First-principles data

We ran RPBE on a (0001) slab of hexagonal close-packed Li (d_slab = 10.2 Å) and found that its density of states N(E) averaged over approximately EF ± 0.2 eV is 0.512 states/eV per atom.

We ran PBE+D3(BJ) on a (0001) slab of AuInSn (R-3m, #166) (d_slab = 15.3 Å) and found that its density of states N(E) averaged over approximately EF ± 0.2 eV is 0.408 states/eV per atom.

We ran r²SCAN on IrRhAl2 (P4/mmm, #123) and found that its density of states N(E) averaged over approximately EF ± 0.2 eV is 0.254 states/eV per atom and its average vF is 4.641 10⁵ m/s.

We ran GGA-PBEsol on a (100)-oriented film of TiSi2 (t ≈ 7 Å, outermost Ti atoms replaced with Ta) and found that its density of states N(E) averaged over approximately EF ± 0.2 eV is 0.627 states/eV per atom.

When a (111) slab of AuCu3-type ScIn3 (Pm-3m, #221) (d_slab = 5.1 Å) is calculated with LDA (remark: doubtful), the density of states N(E) averaged over approximately EF ± 0.2 eV is 1.011 states/eV per atom.

When a (101) slab of HfTaO4 (P4/mmm, #123) (d_slab = 8.6 Å) is calculated with GGA-PBEsol, the density of states N(E) averaged over approximately EF ± 0.2 eV is 0.694 states/eV per atom.

When a (010) slab of PtGe2 (Pnnm, #58) (d_slab = 9.3 Å) is calculated with optB86b-vdW, the density of states N(E) averaged over approximately EF ± 0.2 eV is 0.612 states/eV per atom.

When a (001) slab of B1 ZrN (d_slab = 9.2 Å) is calculated with GGA-PBEsol, the density of states N(E) averaged over approximately EF ± 0.2 eV is 0.432 states/eV per atom.

When a (110) slab of CsCl-type TiFe (d_slab = 12.4 Å) is calculated with WC, the density of states N(E) averaged over approximately EF ± 0.2 eV is 0.721 states/eV per atom.

We ran revPBE+D3(BJ) on a (110) slab of AuCuCd2Pb2 (F222, #22) (d_slab = 9.5 Å) (remark: doubtful) and found that its density of states N(E) averaged over approximately EF ± 0.2 eV is 0.487 states/eV per atom.

We ran revPBE on the (0001) surface of Cu2Al3 (P-3m1) (5.1 Å film) (remark: doubtful: the k-mesh, or the interpolation on it, may be too coarse) and found that its density of states N(E) averaged over approximately EF ± 0.2 eV is 0.355 states/eV per atom.

When TiPtSe3Te (Pm, #6) is calculated with r2SCAN+rVV10, the density of states N(E) averaged over approximately EF ± 0.2 eV is 0.123 states/eV per atom.

We ran r²SCAN on a (100) slab of ordered Hf0.5Ti0.5Si (Pmn2_1, #31) (d_slab = 3.7 Å) and found that its density of states N(E) averaged over approximately EF ± 0.2 eV is 0.575 states/eV per atom.

When a (010) slab of NbW2Mo3 (Cmm2, #35) (d_slab = 6.8 Å) is calculated with r²SCAN, the density of states N(E) averaged over approximately EF ± 0.2 eV is 0.828 states/eV per atom.

When the (010) surface of TiMo (Cmmm) (11.6 Å film) is calculated with LDA, the density of states N(E) averaged over approximately EF ± 0.2 eV is 1.173 states/eV per atom.

When a (110) slab of B2 YCu (d_slab = 12.1 Å) is calculated with LDA, the density of states N(E) averaged over approximately EF ± 0.2 eV is 0.741 states/eV per atom.

When B2 NiAl (Pm-3m, #221) is calculated with GGA-PBE, the density of states N(E) averaged over approximately EF ± 0.2 eV is 0.425 states/eV per atom and the average vF is 7.236 10⁵ m/s.

We ran LDA on a (11-20) slab of layered LiTiO2 (R-3m, #166) (d_slab = 5.8 Å) and found that its density of states N(E) averaged over approximately EF ± 0.2 eV is 0.351 states/eV per atom.

When InAlAsSb (R3m, #160) is calculated with GGA-PBE (remark: doubtful), the density of states N(E) averaged over approximately EF ± 0.2 eV is 0.040 states/eV per atom.

When a 2D sheet of PdNb2S6 (C2/m, #12) (thickness 1 layer) is calculated with LDA, the density of states N(E) averaged over approximately EF ± 0.2 eV is 0.161 states/eV per atom.

When the (100) surface of MnP-type NiSi (Pnma) (5.2 Å film) is calculated with r²SCAN, the density of states N(E) averaged over approximately EF ± 0.2 eV is 0.654 states/eV per atom.

We ran GGA-PBE on TiNbAl4 (Amm2) and found that its density of states N(E) averaged over approximately EF ± 0.2 eV is 0.635 states/eV per atom.

When the (10-10) surface of Ta2NbN3 (P-62m) (18.0 Å film) is calculated with GGA-PBE, the density of states N(E) averaged over approximately EF ± 0.2 eV is 0.301 states/eV per atom.

When a sheet of InSb (P4/nmm) (4 layers) is calculated with WC (remark: doubtful: the k-mesh, or the interpolation on it, may be too coarse), the density of states N(E) averaged over approximately EF ± 0.2 eV is 0.217 states/eV per atom.

We ran r²SCAN on the (100) surface of Ni3Sn (Pmmn) (8.4 Å film) (remark: doubtful) and found that its density of states N(E) averaged over approximately EF ± 0.2 eV is 0.921 states/eV per atom.

We ran GGA-PBEsol on a (100) slab of PtNiSi (I-4m2, #119) (d_slab = 7.8 Å) and found that its density of states N(E) averaged over approximately EF ± 0.2 eV is 0.516 states/eV per atom.

When Ir2Cu (I4/mcm) is calculated with GGA-PBEsol, the density of states N(E) averaged over approximately EF ± 0.2 eV is 1.417 states/eV per atom.

We ran r²SCAN on a (0001) slab of hcp Cu (P6_3/mmc, #194) (d_slab = 4.1 Å) and found that its density of states N(E) averaged over approximately EF ± 0.2 eV is 0.337 states/eV per atom.

We ran GGA-PBE on a (110) slab of IrRhNiAl3 (P4mm, #99) (d_slab = 6.3 Å) and found that its density of states N(E) averaged over approximately EF ± 0.2 eV is 0.453 states/eV per atom.

When VNbC2 (P-6m2, #187) is calculated with GGA-PBEsol, the density of states N(E) averaged over approximately EF ± 0.2 eV is 0.842 states/eV per atom, the average vF is 2.884 10⁵ m/s, the spin polarisation in the vicinity of the Fermi level is 0.42 %, the G_Hill is 109.7 GPa, the Young's modulus (Voigt–Reuss–Hill average) is 291.9 GPa and the elastic constant C11 is 465.0 GPa.

We ran SCC-DFTB (tight binding) on the (110) surface of beta-tin Si (I41/amd) (16.9 Å film) and found that its density of states N(E) averaged over approximately EF ± 0.2 eV is 0.482 states/eV per atom.

We ran r²SCAN on a (0001) slab of AuAg2 (P-3m1, #164) (d_slab = 7.2 Å) (remark: doubtful) and found that its density of states N(E) averaged over approximately EF ± 0.2 eV is 0.306 states/eV per atom.